Calculated properties

With HSE06, we obtain for BiSr3P(001) (Pnma, no. 62) (terminated by 2 Sr, with Sr beneath, from the bulk band edges) an E_vac − E_VBM of 3.2 eV.
Calculations on the (101) surface of La3GaOS5 (Pnma) (ending in LaGaS2 over S, from the bulk band edges) with r²SCAN yield an E_vac − E_VBM of 5.8 eV.
Calculations on the (010) surface of Al2GeO4F2 (Pnma) (ending in F over AlO, from the bulk band edges) with r²SCAN yield an E_vac − E_VBM of 10.0 eV.
With r2SCAN+rVV10, we obtain for the (102) surface of C12H6Li2O4 (P21/c) (ending in 2 H over O, from the bulk band edges) an E_vac − E_VBM of 5.9 eV.
With HSE06, we obtain for the (001) surface of Na2CuV2O4F6·2H2O (P21/c) (ending in H over H and O, from the bulk band edges) an E_vac − E_VBM of 7.4 eV.
With r2SCAN+U, we obtain for Mo2Ba5O10(010) (Cc, no. 9) (terminated by a half layer of Ba4O2, with O beneath, from the bulk band edges) an E_vac − E_VBM of 2.3 eV.
Calculations on the (100) surface of BaSiO3 (P212121) (ending in SiO over Ba2O4, from the bulk band edges) with r²SCAN yield an E_vac − E_VBM of 6.2 eV.
With HSE06, we obtain for ordered Mg0.5Zn0.5Se(10-10) (P3m1, no. 156) (ZnSe-terminated, with MgSe beneath, from the bulk band edges) an E_vac − E_VBM of 6.8 eV.
With HSE06, we obtain for the (010) surface of SrBi2Ta2O9 (Aea2) (ending in half a plane of O over Bi, from the bulk band edges) an E_vac − E_VBM of 6.7 eV.
Calculations on the (100) surface of Y2MnS4 (Cmc21) (ending in Y2MnS4 over Y2MnS4, from the bulk band edges) with HSE06 yield an E_vac − E_VBM of 6.1 eV.
Calculations on ordered Hg0.25Zn0.75Se(100) (Pmn2_1, no. 31) (HgZnSe2-terminated, with Se beneath, from the bulk band edges) with HSE06 yield an E_vac − E_VBM of 6.0 eV.
Calculations on CaBa3Sb2O9(001) (C2/c, no. 15) (terminated by a half layer of BaO, with O and Sb beneath, from the bulk band edges) with HSE06 yield an E_vac − E_VBM of 7.0 eV.
Calculations on the (010) surface of BaSn2S5 (Pccn) (ending in BaS over S, from the bulk band edges) with r2SCAN+rVV10 yield an E_vac − E_VBM of 4.9 eV.
Calculations on KSb2PO12S2(010) (P-1, no. 2) (terminated by a half layer of O, with a half layer of O and OS beneath, from the bulk band edges) with r²SCAN yield an E_vac − E_VBM of 7.8 eV.
With HSE06, we obtain for Mo2WSe2S4(0001) (P3m1, no. 156) (S-terminated, with W, S and S beneath, from the bulk band edges) an E_vac − E_VBM of 5.6 eV.
With HSE06, we obtain for Sr3Ba3As2P4(10-10) (P-62m, no. 189) (Ba-terminated, with 2 P beneath, from the bulk band edges) an E_vac − E_VBM of 2.9 eV.